DFT results

Compound; Space group; Case; Functional; Result
wurtzite AlN; P63mc; Sc on Al's site next to interstitial N, charge 0, spin 1/2, about Cs symmetry; PBEsol on HSE06 geometries; "spin population summed over all Al atoms 0.10 electrons; spin population summed over all N atoms 0.91 electrons; spin population summed over all Sc atoms -0.01 electrons"
α-Al2O3; R-3c, #167; interstitial Ni atom, charge +1, spin 1/2, about Ci symmetry; r2SCAN on HSE06 geometries; "spin population summed over all Al atoms -0.01 electrons; spin population summed over all Ni atoms 0.88 electrons; spin population summed over all O atoms 0.13 electrons"